Simulation summary

With r2SCAN meta-GGA, we obtain for the (110) surface of SrMgSe2 [P4/mmm] (14.8 Å film) an average distance from each atom to its closest neighbor of 2.831 Å, a slab thickness between the outermost nuclei of 12.24 Å and a closest atom–atom distance of 2.619 Å.